formula; space group; system; method; ionization potential [eV]
(1 0 0) AlScN₂ surface; P4/nmm, tetragonal; 12.3 Å film; HSE06; 4.44